DFT results

Q: What does vdW-DF-C09 give for a sheet of ZnMoO4 (C2/c) (2 layers)?
A: The computed lowest direct band-gap energy E_dir is 2.662 eV.
In experiments on bulk ZnMoO4 (wolframite, P2/c), the band gap is 3.22 eV.

Task: estimate the r2SCAN meta-GGA result for the (10-10) surface of NaICl2 (P63/mmc) (3.8 Å film).
Answer: computed lowest direct band-gap energy E_dir 2.188 eV

Q: What does GW (G0W0@r2SCAN) give for the (11-20) surface of SnGe4SSe4 (R3m) (5.9 Å film)?
A: The computed lowest direct band-gap energy E_dir is 1.980 eV.

Task: estimate the HSE06+D3 result for BaBi2O4 (R-3m).
Answer: computed lowest direct band-gap energy E_dir 3.760 eV

Q: What does HISS give for the (100) surface plane of CaCl2-type platinum dioxide (13.4 Å thick film)?
A: The computed lowest direct band-gap energy E_dir is 1.020 eV.

Task: estimate the HISS result for the (11-20) surface plane of BaCuBi (P-6m2) (6.9 Å thick film).
Answer: computed lowest direct band-gap energy E_dir 0.498 eV

Q: What does HISS give for the (100) surface plane of Fr2HgF2Cl2 (I4/mmm) (7.4 Å thick film)?
A: The computed lowest direct band-gap energy E_dir is 4.692 eV.

Task: estimate the DFT-LDA result for a (110) film of ScCuSe2 (about 11 Å thick (on the ordered crystal's own axes)).
Answer: computed lowest direct band-gap energy E_dir 1.099 eV